{"compound": "WGeSi", "space_group": "Cmcm", "system": "(110) surface, 12.1 Å film", "method": "r2SCAN+rVV10", "remark": "doubtful: it includes the strain energy of another functional's geometry", "surface energy [J/m2]": 2.25}
{"compound": "cuprite (copper(I) oxide)", "system": "(111) facet, 7.4 Å film", "method": "PBE", "surface energy [J/m2]": 0.76}